Formula; Space group; Functional; Bulk modulus B_0 [GPa]
Al4PN2Sb; P-4m2; DFT-HSE06; 115
Ca1 La1 P4 Ru4; Cmmm; PET-OMat-S (machine-learned potential); 85
Nb4Mo3Ni; Pmmm; MACE-MPA-0 (machine-learned potential); 222
Hf2MoFe; Fm-3m; DFT-HSE06; 165
Au1 Hf1 Li2; F-43m; vdW-DF3-opt2; 83
ordered HgS0.75Te0.25; P3m1; PET-OMAD-S (machine-learned potential); 51
ordered K0.5Rb1.5TlI3; C2; DFT-PBEsol; 13
ordered Ga0.75Al0.25P0.25Sb0.75; Cm; PET-OMat-S (machine-learned potential); 51
ordered In0.25Al0.75As; I4/mmm; DFT-PBEsol; 84
Ni3Au3Ag2; Fmm2; EAM (force field); 144
Ca1 Li1 Ni2 Zn2; P-3m1; DFT-PBEsol; 67
Ga1 O4 Sr2; I4/mmm; DFT-HSE06; 116